We ran HSE06 hybrid DFT on As_Si–Ti_Si in 4H-SiC (P63mc) (4H polytype, charge 0, spin 1/2, on the hexagonal site of Si and the quasi-cubic site of Si, about Cs symmetry, nucleus: C with 3 Si at 1.83 to 1.84 Å and 1 Ti at 2.07 Å, 2.07 Å from the atom with the most spin) and found that its isotropic ¹³C hyperfine coupling constant is -9.70 MHz, its ¹³C anisotropic hyperfine parameter b (A∥ = a + 2b) is 1.26 MHz, its spin density integrated over the atom's Voronoi cell is 0.020 electrons, its atomic s spin population ρ_s (PAW sphere) is -0.001 electrons and its p-orbital spin population in the atom's PAW sphere is -0.004 electrons.
When the etch step Cl2(g) → Cl (held as an anion, near the surface but with no covalent bond to it) + Cl (on the site's neighbour Si and the site's own Si), with the surface's Si-Si (the named bond) parted (the first reaction of Cl2 near the Si-Si back bond of (*Ge)(*Si)SiCl2; once the site has reacted with 1 Cl2; Ge in place of one of the site's Si neighbours) on Si(100)-(2×1), with one Cl on each dimer atom (1.18 nm² cell) is calculated with rev-vdW-DF2//r2SCAN+rVV10 (remark: r2SCAN+rVV10 missed its lab check on barriers; another bond may react more easily; includes the strain of a crowded layer), the E_a (from the adsorbed state) is 0.72 eV, the ΔE_TS vs. isolated reactants is 0.50 eV, the back-reaction barrier is 0.28 eV and the E_a,overall (largest value of later-state energy minus earlier-state energy) is 0.72 eV.
We ran rev-vdW-DF2 on the reaction Ru(hfac)2(CO)2* → Ru(hfac)2(CO)* + CO* on Ru(0001) precovered with 3.8 CO per nm² (1.59 nm² cell, hfac: hexafluoroacetylacetonate) (remark: this method missed its lab check on clean surfaces' barriers) and found that its activation energy (E_a) relative to the adsorbed reactant state is 0.25 eV and its change in apparent activation energy relative to the clean surface, both measured from the gas phase is 0.32 eV.
When CO2* dissociation to CO* + O* at the (100) surface of rhodium is calculated with harmonic transition-state theory on RPBE//rev-vdW-DF2, the 300 °C reverse rate constant per site at unit coverages, log10(k/s⁻¹) is 3.7 and the log10 of the reaction probability per incident gas molecule at 300 °C is -8.7.
When a Fe_i center in alpha-Al2O3 (R-3c) (neutral defect with 2 unpaired electrons) is calculated with HSE06 hybrid DFT, the d_Fe–O (6 nearest O) is 2.12 Å, the stretching force constant between iron and each of its 6 nearest oxygen atoms is 6.3 eV/Å², the d_Fe–Al (2 nearest Al) is 2.12 Å and the stretching force constant between iron and each of its 2 nearest aluminum atoms is 12.0 eV/Å².
We ran r2SCAN meta-GGA on Y-doped monoclinic Hf0.75Zr0.25O2 (P21/c) with Y on 12.5% of cation sites and charge-compensating vacancies on 3.12% of O sites (fully relaxed, single Hf21Zr7Y4O62 SQS) and found that its one third of the trace of the static dielectric tensor at fixed strain is 18.0, its minimum principal static dielectric constant (clamped, constant strain) is 15.6, its intermediate principal clamped static permittivity ε^S is 18.4 and its ε_max^S (static, largest principal value) is 20.0.
We ran HSE06-D3(BJ) on r2SCAN+rVV10 geometries on one C atom on free-standing graphene with a divacancy (in its as-landed position) (remark: bonds of the sheet break open) and found that its total magnetic moment is 2 μB.
When the reaction Hf(NH2)I3* → Hf(NH)I3* + H* on Hf/N-terminated HfN(100) is calculated with rev-vdW-DF2 (remark: this method missed its lab check), the activation energy (E_a) relative to the adsorbed reactant state is 1.35 eV.
We ran HSE06 ΔSCF on r2SCAN+rVV10 geometries on a Ti atom (bonded to 4 Cl, and to O of the surface) of intact adsorbed TiCl4 on clean (001)-oriented monoclinic HfO2 surface (at a coverage of 0.95/nm²) (remark: its lab check passed, but had no case like this; the surface is metastable, as it has a lower form; its calibration, in a metal, may not carry over; at best metastable, as a reacted form is lower; less sure, as electrons probably drifted into a level that the hole pulls down; less sure for a transition metal in a compound) and found that its Ti 2p3/2 BE (vs. E_vac of the adsorbate-free surface, one-point calibration to experiment) is 463.65 eV.
When the decomposition of SiClI* to SiI* and Cl* on the Sc/Si-terminated (010) surface of ScSi indexed with c < a < b is calculated with optB88-vdW//rev-vdW-DF2 (remark: not checked against measurements), the energy change of the surface reaction, each species adsorbed on its own is -1.70 eV.
We ran r2SCAN meta-GGA on a metal with a share of the trapped electrons at an O vacancy holding one H (charge -1; with two electrons trapped on metals) in amorphous mixed oxide of indium, gallium and zinc in the atomic proportions 4:1:1 (remark: such values missed their lab check, which had only other elements; a learned potential made the glass; most sites may ionize in a larger cell; some sites aren't minima in HSE06; some sites include a lasting rearrangement of the glass; most sites are probably less stable than at charge +1) and found that its average magnitude of C_Q = e²qQ/h for ¹¹⁵In over 33 sites where the species is In is 239 MHz, its minimum magnitude of the ¹¹⁵In quadrupolar coupling constant C_Q over 33 In sites is 109 MHz, its ¹¹⁵In C_Q magnitude (max. of 33 In sites) is 405 MHz, its 1σ spread in the magnitude of C_Q(¹¹⁵In) across 33 In sites is 66 MHz, its mean magnitude of the ¹¹⁵In quadrupolar coupling constant C_Q over the 5 sites coordinated by 3 O is 253 MHz and its mean magnitude of the ¹¹⁵In quadrupolar coupling constant C_Q over the 18 sites coordinated by 4 O is 248 MHz.
When an O atom (bonded to 1 Ga and 3 Zn; 3.17 Å from the defect) at an O vacancy holding one H (charge +1; as H on metal; the missing O was bonded to 1 Ga and 3 Zn; nearest metals Ga at 1.7 Å, Zn at 2.0 Å, Zn at 2.3 Å, Zn at 2.4 Å and Zn at 3.4 Å) in amorphous gallium zinc oxide with an atomic Ga:Zn ratio of 1:5 is calculated with r2SCAN meta-GGA (remark: not checked against measurements; a learned potential made the glass; without the cell's charged background, about 0.2 eV higher per unit of positive charge; with the core hole its sign may differ), the O 1s BE shift (initial state only) vs. mean O BE of the defect-free film is 0.20 eV and the defect-induced initial-state shift in the O 1s binding energy of the same atom is 0.07 eV.
When the ligand transfer F* + WCl6 → Cl* + WFCl5, which hands Cl to a top Hf atom (originally bonded to 6 F) on HfF4 surface with (100) orientation (simulation cell with a 1.52 nm² cross-section parallel to the surface) is calculated with rev-vdW-DF2//r2SCAN+rVV10 (remark: not checked against measurements), the energy of the lowest-energy bound state located relative to the separated reactants is -0.70 eV and the ΔE (most strongly bound state found → separated products) is 0.75 eV.
We ran r2SCAN+rVV10 on a surface Zr atom (bonded to 4 O, and to Cl of the adsorbate; 0.5 Å below the adsorbate-free surface's top heavy atom) beside reacted MoO2Cl2 (split into ClMoO2 (on O and Zr) and Cl (on Zr)) on bare monoclinic ZrO2(001) (coverage 0.93 per nm²) (remark: the surface is metastable, as it has a lower form; other products may be lower) and found that its minimum Zr–O bond length is 1.93 Å, its Zr-O bond length (max) is 2.21 Å and its substrate–adsorbate bond distance d(Zr–Cl) is 2.42 Å.
We ran HSE06 on r2SCAN geometries on a Ga atom (bonded to 4 O; 1.58 Å from the defect) at an O vacancy (charge +2; the missing O was bonded to 2 In, 1 Ga and 1 Zn; nearest metals Ga at 1.6 Å, Zn at 2.1 Å, In at 2.6 Å, In at 2.8 Å and Zn at 3.4 Å) in amorphous mixed oxide of indium, gallium and zinc in the atomic proportions 2:1:2 (remark: such values missed their lab check; a learned potential made the glass) and found that its nuclear quadrupole coupling constant C_Q of ⁷¹Ga is 26.0 MHz.
When (CH3)2NNH2(ads) on Mo(110) with an initial acetylacetonate coverage of 2.3 per nm² (1.75 nm² cell, acac: acetylacetonate) is calculated with r2SCAN+rVV10//rev-vdW-DF2 (remark: the same calculation in rev-vdW-DF2 missed its lab check on clean surfaces; the layer has a lower arrangement that the search missed; the clean surface's cell may differ in width), the ΔΔE_ads vs. clean surface (positive = weaker binding) is 0.59 eV.